When In3Zr2 (P4/m) is calculated with r2SCAN, the unscreened plasma frequency is 3.49 eV, the root-mean-square Fermi velocity is 4.58 ×10⁵ m/s, the λ × ρ0 is 19.7 ×10⁻¹⁶ Ω m², the lowest free-carrier plasma energy is 2.80 eV, the ħω_p (max) is 3.78 eV and the product of bulk resistivity and mean free path (ρ0λ) along the optimal axis is 17.8 ×10⁻¹⁶ Ω m². We ran r2SCAN on FeCo3N4 (I-42m) and found that its unscreened plasma frequency is 3.88 eV, its root-mean-square Fermi velocity is 3.42 ×10⁵ m/s, its λ × ρ0 is 12.2 ×10⁻¹⁶ Ω m², its lowest free-carrier plasma energy is 3.54 eV, its ħω_p (max) is 4.04 eV and its product of bulk resistivity and mean free path (ρ0λ) along the optimal axis is 11.6 ×10⁻¹⁶ Ω m². When CaPd2Ge (Pnma) is calculated with r2SCAN, the unscreened plasma frequency is 3.70 eV, the root-mean-square Fermi velocity is 5.13 ×10⁵ m/s, the λ × ρ0 is 19.1 ×10⁻¹⁶ Ω m², the lowest free-carrier plasma energy is 3.32 eV, the ħω_p (max) is 4.32 eV and the product of bulk resistivity and mean free path (ρ0λ) along the optimal axis is 14.7 ×10⁻¹⁶ Ω m². When Zn3Mg8Sr3 (Immm) is calculated with r2SCAN, the unscreened plasma frequency is 4.02 eV, the root-mean-square Fermi velocity is 5.87 ×10⁵ m/s, the λ × ρ0 is 19.1 ×10⁻¹⁶ Ω m², the lowest free-carrier plasma energy is 3.49 eV, the ħω_p (max) is 4.30 eV and the product of bulk resistivity and mean free path (ρ0λ) along the optimal axis is 16.8 ×10⁻¹⁶ Ω m². When CuNi3Ca2Ge4 (P-4m2) is calculated with r2SCAN, the unscreened plasma frequency is 5.04 eV, the root-mean-square Fermi velocity is 5.84 ×10⁵ m/s, the λ × ρ0 is 11.9 ×10⁻¹⁶ Ω m², the lowest free-carrier plasma energy is 4.06 eV, the ħω_p (max) is 5.46 eV and the product of bulk resistivity and mean free path (ρ0λ) along the optimal axis is 9.67 ×10⁻¹⁶ Ω m². When CuMg3Y (Cmmm) is calculated with r2SCAN, the unscreened plasma frequency is 3.76 eV, the root-mean-square Fermi velocity is 4.75 ×10⁵ m/s, the λ × ρ0 is 18.2 ×10⁻¹⁶ Ω m², the lowest free-carrier plasma energy is 2.79 eV, the ħω_p (max) is 4.97 eV and the product of bulk resistivity and mean free path (ρ0λ) along the optimal axis is 11.6 ×10⁻¹⁶ Ω m². We ran r2SCAN on InMg3Sr2 (R-3m) and found that its unscreened plasma frequency is 4.37 eV, its root-mean-square Fermi velocity is 5.88 ×10⁵ m/s, its λ × ρ0 is 16.1 ×10⁻¹⁶ Ω m², its lowest free-carrier plasma energy is 4.08 eV, its ħω_p (max) is 4.89 eV and its product of bulk resistivity and mean free path (ρ0λ) along the optimal axis is 13.9 ×10⁻¹⁶ Ω m². When ordered Ta0.5Nb0.5Mo (P4/mmm) is calculated with r2SCAN, the unscreened plasma frequency is 7.98 eV, the root-mean-square Fermi velocity is 8.63 ×10⁵ m/s, the λ × ρ0 is 7.10 ×10⁻¹⁶ Ω m², the lowest free-carrier plasma energy is 7.91 eV, the ħω_p (max) is 8.11 eV and the product of bulk resistivity and mean free path (ρ0λ) along the optimal axis is 6.99 ×10⁻¹⁶ Ω m². When PdPtCuSn (F-43m) is calculated with r2SCAN, the unscreened plasma frequency is 7.60 eV, the root-mean-square Fermi velocity is 9.64 ×10⁵ m/s and the λ × ρ0 is 8.24 ×10⁻¹⁶ Ω m². We ran r2SCAN+rVV10 on MnBiSe3 (P21/m) and found that its unscreened plasma frequency is 1.60 eV, its root-mean-square Fermi velocity is 2.65 ×10⁵ m/s, its λ × ρ0 is 55.0 ×10⁻¹⁶ Ω m², its lowest free-carrier plasma energy is 1.47 eV, its ħω_p (max) is 1.80 eV and its product of bulk resistivity and mean free path (ρ0λ) along the optimal axis is 47.0 ×10⁻¹⁶ Ω m². We ran r2SCAN on Pt4La3Ca3 (Amm2) and found that its unscreened plasma frequency is 2.32 eV, its root-mean-square Fermi velocity is 2.66 ×10⁵ m/s, its λ × ρ0 is 26.4 ×10⁻¹⁶ Ω m², its lowest free-carrier plasma energy is 2.03 eV, its ħω_p (max) is 2.60 eV and its product of bulk resistivity and mean free path (ρ0λ) along the optimal axis is 21.6 ×10⁻¹⁶ Ω m². When Bi4HfSc3 (Cmmm) is calculated with r2SCAN+rVV10, the unscreened plasma frequency is 3.52 eV, the root-mean-square Fermi velocity is 6.17 ×10⁵ m/s, the λ × ρ0 is 24.9 ×10⁻¹⁶ Ω m², the lowest free-carrier plasma energy is 3.45 eV, the ħω_p (max) is 3.60 eV and the product of bulk resistivity and mean free path (ρ0λ) along the optimal axis is 23.9 ×10⁻¹⁶ Ω m². When Sc3As2Se (Immm) is calculated with r2SCAN, the unscreened plasma frequency is 3.99 eV, the root-mean-square Fermi velocity is 6.40 ×10⁵ m/s, the λ × ρ0 is 20.4 ×10⁻¹⁶ Ω m², the lowest free-carrier plasma energy is 3.69 eV, the ħω_p (max) is 4.28 eV and the product of bulk resistivity and mean free path (ρ0λ) along the optimal axis is 18.6 ×10⁻¹⁶ Ω m². We ran r2SCAN on Ga2Fe5Si (I4/mmm) and found that its unscreened plasma frequency is 3.15 eV, its root-mean-square Fermi velocity is 2.88 ×10⁵ m/s, its λ × ρ0 is 15.5 ×10⁻¹⁶ Ω m², its lowest free-carrier plasma energy is 2.69 eV, its ħω_p (max) is 3.35 eV and its product of bulk resistivity and mean free path (ρ0λ) along the optimal axis is 14.2 ×10⁻¹⁶ Ω m². When CaLa2Mg (Immm) is calculated with r2SCAN, the unscreened plasma frequency is 2.86 eV, the root-mean-square Fermi velocity is 3.56 ×10⁵ m/s, the λ × ρ0 is 22.9 ×10⁻¹⁶ Ω m², the lowest free-carrier plasma energy is 2.48 eV, the ħω_p (max) is 3.46 eV and the product of bulk resistivity and mean free path (ρ0λ) along the optimal axis is 17.1 ×10⁻¹⁶ Ω m². When Cs3GaSn4 (Pmmn) is calculated with r2SCAN, the unscreened plasma frequency is 2.12 eV, the root-mean-square Fermi velocity is 4.32 ×10⁵ m/s, the λ × ρ0 is 51.2 ×10⁻¹⁶ Ω m², the lowest free-carrier plasma energy is 0.50 eV, the ħω_p (max) is 3.28 eV and the product of bulk resistivity and mean free path (ρ0λ) along the optimal axis is 20.8 ×10⁻¹⁶ Ω m². We ran r2SCAN on Y2Zr3Ni2 (C2/m) and found that its unscreened plasma frequency is 2.86 eV, its root-mean-square Fermi velocity is 2.49 ×10⁵ m/s, its λ × ρ0 is 16.0 ×10⁻¹⁶ Ω m², its lowest free-carrier plasma energy is 2.15 eV, its ħω_p (max) is 3.18 eV and its product of bulk resistivity and mean free path (ρ0λ) along the optimal axis is 13.0 ×10⁻¹⁶ Ω m². We ran r2SCAN on Y2Au3Al5 (Cmc21) and found that its unscreened plasma frequency is 3.30 eV, its root-mean-square Fermi velocity is 5.28 ×10⁵ m/s, its λ × ρ0 is 25.4 ×10⁻¹⁶ Ω m², its lowest free-carrier plasma energy is 1.41 eV, its ħω_p (max) is 4.79 eV and its product of bulk resistivity and mean free path (ρ0λ) along the optimal axis is 12.3 ×10⁻¹⁶ Ω m². We ran r2SCAN on Ti2Nb2VB6 (Cmmm) and found that its unscreened plasma frequency is 3.40 eV, its root-mean-square Fermi velocity is 4.68 ×10⁵ m/s, its λ × ρ0 is 21.2 ×10⁻¹⁶ Ω m², its lowest free-carrier plasma energy is 2.47 eV, its ħω_p (max) is 4.07 eV and its product of bulk resistivity and mean free path (ρ0λ) along the optimal axis is 15.4 ×10⁻¹⁶ Ω m². We ran r2SCAN on breithauptite (NiSb) (P63/mmc) and found that its unscreened plasma frequency is 6.46 eV, its root-mean-square Fermi velocity is 8.15 ×10⁵ m/s, its λ × ρ0 is 10.1 ×10⁻¹⁶ Ω m², its lowest free-carrier plasma energy is 6.26 eV, its ħω_p (max) is 6.56 eV and its product of bulk resistivity and mean free path (ρ0λ) along the optimal axis is 9.93 ×10⁻¹⁶ Ω m². We ran r2SCAN on AuPtRhY (Pmmm) and found that its unscreened plasma frequency is 4.29 eV, its root-mean-square Fermi velocity is 4.58 ×10⁵ m/s, its λ × ρ0 is 13.2 ×10⁻¹⁶ Ω m², its lowest free-carrier plasma energy is 3.95 eV, its ħω_p (max) is 4.79 eV and its product of bulk resistivity and mean free path (ρ0λ) along the optimal axis is 11.0 ×10⁻¹⁶ Ω m². When Zn2Hf2Mg (P4/mbm) is calculated with r2SCAN, the unscreened plasma frequency is 2.95 eV, the root-mean-square Fermi velocity is 2.98 ×10⁵ m/s, the λ × ρ0 is 18.9 ×10⁻¹⁶ Ω m², the lowest free-carrier plasma energy is 2.85 eV, the ħω_p (max) is 3.12 eV and the product of bulk resistivity and mean free path (ρ0λ) along the optimal axis is 18.9 ×10⁻¹⁶ Ω m². When CaRh4In6 (I-42m) is calculated with r2SCAN, the unscreened plasma frequency is 2.83 eV, the root-mean-square Fermi velocity is 3.50 ×10⁵ m/s, the λ × ρ0 is 23.3 ×10⁻¹⁶ Ω m², the lowest free-carrier plasma energy is 2.83 eV, the ħω_p (max) is 2.85 eV and the product of bulk resistivity and mean free path (ρ0λ) along the optimal axis is 22.1 ×10⁻¹⁶ Ω m². We ran r2SCAN on MoVTi2 (Fm-3m) and found that its unscreened plasma frequency is 5.22 eV, its root-mean-square Fermi velocity is 4.19 ×10⁵ m/s, its λ × ρ0 is 8.35 ×10⁻¹⁶ Ω m² and its spin polarization of the current is 20 %. When LaYZnAl (F-43m) is calculated with r2SCAN, the unscreened plasma frequency is 3.20 eV, the root-mean-square Fermi velocity is 3.81 ×10⁵ m/s and the λ × ρ0 is 19.9 ×10⁻¹⁶ Ω m². We ran r2SCAN on CaPtCuAl5 (Imm2) and found that its unscreened plasma frequency is 5.11 eV, its root-mean-square Fermi velocity is 8.59 ×10⁵ m/s, its λ × ρ0 is 16.8 ×10⁻¹⁶ Ω m², its lowest free-carrier plasma energy is 4.69 eV, its ħω_p (max) is 5.57 eV and its product of bulk resistivity and mean free path (ρ0λ) along the optimal axis is 14.2 ×10⁻¹⁶ Ω m². We ran r2SCAN on InNi3Y3 (Cmcm) and found that its unscreened plasma frequency is 2.88 eV, its root-mean-square Fermi velocity is 2.90 ×10⁵ m/s, its λ × ρ0 is 19.1 ×10⁻¹⁶ Ω m², its lowest free-carrier plasma energy is 2.25 eV, its ħω_p (max) is 3.58 eV and its product of bulk resistivity and mean free path (ρ0λ) along the optimal axis is 14.0 ×10⁻¹⁶ Ω m². When SrCaNi2P2 (P-3m1) is calculated with r2SCAN, the unscreened plasma frequency is 4.56 eV, the root-mean-square Fermi velocity is 4.69 ×10⁵ m/s, the λ × ρ0 is 13.5 ×10⁻¹⁶ Ω m², the lowest free-carrier plasma energy is 0.76 eV, the ħω_p (max) is 5.56 eV and the product of bulk resistivity and mean free path (ρ0λ) along the optimal axis is 9.23 ×10⁻¹⁶ Ω m². We ran r2SCAN on SnZnNd (P63/mmc) and found that its unscreened plasma frequency is 2.13 eV, its root-mean-square Fermi velocity is 4.84 ×10⁵ m/s, its λ × ρ0 is 55.8 ×10⁻¹⁶ Ω m², its lowest free-carrier plasma energy is 1.42 eV, its ħω_p (max) is 2.41 eV and its product of bulk resistivity and mean free path (ρ0λ) along the optimal axis is 45.2 ×10⁻¹⁶ Ω m². We ran r2SCAN on Sc4MgZn (P4/mmm) and found that its unscreened plasma frequency is 2.42 eV, its root-mean-square Fermi velocity is 2.78 ×10⁵ m/s, its λ × ρ0 is 26.0 ×10⁻¹⁶ Ω m², its lowest free-carrier plasma energy is 1.10 eV, its ħω_p (max) is 2.86 eV and its product of bulk resistivity and mean free path (ρ0λ) along the optimal axis is 18.9 ×10⁻¹⁶ Ω m². We ran r2SCAN on Zn2Cu4TiSc (P4/mmm) and found that its unscreened plasma frequency is 4.24 eV, its root-mean-square Fermi velocity is 4.40 ×10⁵ m/s, its λ × ρ0 is 13.1 ×10⁻¹⁶ Ω m², its lowest free-carrier plasma energy is 4.14 eV, its ħω_p (max) is 4.44 eV and its product of bulk resistivity and mean free path (ρ0λ) along the optimal axis is 12.0 ×10⁻¹⁶ Ω m². We ran r2SCAN on AgCu3Sc4 (Pmmm) and found that its unscreened plasma frequency is 5.12 eV, its root-mean-square Fermi velocity is 5.23 ×10⁵ m/s, its λ × ρ0 is 10.3 ×10⁻¹⁶ Ω m², its lowest free-carrier plasma energy is 5.00 eV, its ħω_p (max) is 5.26 eV and its product of bulk resistivity and mean free path (ρ0λ) along the optimal axis is 9.43 ×10⁻¹⁶ Ω m².